Computed values

At the RPBE ΔSCF on r2SCAN+rVV10 geometries level, a C atom (bonded to H, 2 C and Mo; C-C 1.47 to 1.48 Å, C-Mo 2.23 Å) of intact adsorbed Mo(C6H6)2 on clean Ru(0001) surface (adsorbate coverage of 0.99 per nm²) (remark: its lab check passed, but had no case like this; partly dissociated, with a bond stretched by over 18%; at best metastable, as a reacted form is lower) shows a core-level C 1s binding energy (from the Fermi level, calibrated to one measured line) of 283.71 eV.
At the HSE06 ΔSCF on r2SCAN+rVV10 geometries level, a C atom (in C6H18MoN3; bonded to 3 H and N; one of 6 alike) of the adsorbed product of the step O-H* + Mo(NMe2)4 → O-Mo(NMe2)3* + HNMe2 on α-cristobalite SiO2(101) surface with 4.9 single silanol groups per nm² (adsorbate coverage of 0.61 per nm²) (remark: its lab check passed, but had no case like this; the product may have lower forms) shows a core-level C 1s binding energy (from the vacuum level of the adsorbate-free surface, calibrated to one measured line) of 291.01 eV.
At the r2SCAN ΔSCF on r2SCAN+rVV10 geometries level, a C atom (bonded to 3 H and C; one of 2 alike) of intact adsorbed iPrOH on fluorinated monoclinic HfO2(001) surface with 7.6 bridging F atoms per nm² (adsorbate coverage of 0.95 per nm²) (remark: its lab check passed, but had no case like this; one of several forms of this termination; the surface is metastable, as it has a lower form) shows a core-level C 1s binding energy (from the vacuum level of the adsorbate-free surface, calibrated to one measured line) of 290.55 eV.
At the PBEsol ΔSCF on r2SCAN+rVV10 geometries level, a C atom (in C11H10Co2O5; bonded to O and Co; one of 5 alike) of the adsorbed product of the step CCTBA → CO* + C11H10Co2O5* (CCTBA dissociates at its Co-C bond) on bare α-Al2O3 (0001) substrate (adsorbate coverage of 0.73 per nm²) (remark: its lab check passed, but had no case like this; the product may have lower forms; less sure, as electrons probably drifted into a level that the hole pulls down) shows a core-level C 1s binding energy (from the vacuum level of the adsorbate-free surface, calibrated to one measured line) of 292.20 eV.